Simulation summary

With r2SCAN meta-GGA, we obtain for TaZnGa2 [P4/mmm] a D_calc of 10.48 g/cm3, a decomposition energy ΔE_d (compound minus competing phases) of 116 meV/atom, an E_coh per atom of 3.87 eV per atom and a total density of states (TDOS) at E_F of 0.42 per eV per atom.
Calculations on the La₂IrTa₃O₁₂ (130) surface [P2₁] with r2SCAN meta-GGA (remark: may be polar) yield a specific surface energy of 1.33 J/m2.
Calculations on Zn₅O₂(PO₄)₂ [I4̄2d] with HSE06 hybrid DFT yield a calculated minimum direct energy gap of 4.42 eV.
Calculations on Fe₃AlSi₂P [Pmma] with r2SCAN meta-GGA yield a mean atomic volume of 11.3 Å^3/atom.
With r2SCAN meta-GGA, we obtain for BaCaYRu4Si4 [Cmmm] a mean atomic volume of 21.0 Å^3/atom.
With r2SCAN meta-GGA, we obtain for ZnNb35O36 [Pmmm] a heat of formation of -2.19 eV per atom.
With r2SCAN meta-GGA, we obtain for CsZr₂V₃O₁₂ [P2₁3] a K_0 of 62 GPa.
With r2SCAN+D4, we obtain for Bi₂NbO₅Cl [P1̄] a K_0 of 66 GPa.